Q: What does r2SCAN ΔSCF give for a Ga atom (with a share of the trapped electrons; neighbours O at 1.86, 1.89 and 2.14 Å; nearest metal Zn at 2.49 Å; 1.63 Å from the defect) at an O vacancy (charge 0; the missing O was bonded to 1 In, 1 Ga and 2 Zn; nearest metals Ga at 1.6 Å, Zn at 1.9 Å, Zn at 2.5 Å, In at 2.5 Å and Ga at 3.5 Å) in amorphous InGaZnO4 (cooled at 3 K/ps) (remark: not checked against measurements; a learned potential made the glass)?
A: The Ga 2p chemical shift in binding energy, referenced to the average of all Ga sites in the defect-free film is -0.91 eV.

Q: What does r²SCAN give for the C interstitial at the Σ5 (310)[001] symmetric tilt GB of CsCl-structured RuAl (1.18 solute atoms/nm²)?
A: The minimum C–Ru separation is 1.97 Å, the minimum C–Al separation is 2.42 Å, the QTAIM (Bader) atomic charge of the C solute is -0.86 e and the expansion normal to the boundary relative to the clean boundary is 0.06 Å.

Task: estimate the RPBE on r2SCAN+rVV10 geometries result for a tetragonal KNbO3(001) film (space group P4mm) between two short-circuited SrO-terminated SrIrO3(001) electrodes (17-cation-layer film, NbO2 termination, SrIrO3 (cubic perovskite) strained to the film lattice, abrupt monodomain model) (remark: the same calculation in HSE06 missed its lab check; sensitive to the k-mesh; carriers spilled into the film in r2SCAN+rVV10, so barriers and fields reflect a pinned band edge, not the interface).
Answer: n-type Schottky barrier with polarisation pointing away from the interface -0.01 eV, electron barrier Φe at the interface with positive bound polarization charge -0.49 eV, p-type SBH (polarization away from the interface) 1.64 eV and Schottky barrier for holes ΦBp (P toward the contact) 2.13 eV

Q: What does r2SCAN-D4//ωB97X-D3(BJ) give for the gas-phase dissociative ionization e⁻ + Sn(OH)(dmamp) → Sn(OH) + dmamp⁺ (rearranged) + 2 e⁻ (dmamp: 1-dimethylamino-2-methyl-2-propoxo) (remark: not checked against measurements)?
A: The thermochemical reaction threshold ΔE(0 K) is 8.91 eV.